Computed values

1L-WS2, one impact of a neutral 25 eV H atom, incident along the normal, on a line that passes 0.49 Å from S at the top and 1.42 Å from W 1.6 Å below the top, slab at 0 K, depths below the host's highest atom, negative above it by r2SCAN molecular dynamics (remark: the pseudopotentials make the closest collision's repulsion too low; one trajectory, not a mean) => projectile depth after 6.1 fs -0.13 Å, projectile depth after 7.4 fs -0.01 Å, projectile depth after 12.5 fs 0.20 Å, projectile depth after 19.3 fs 0.26 Å, projectile depth after 26.6 fs -1.47 Å, projectile depth after 32.6 fs -3.00 Å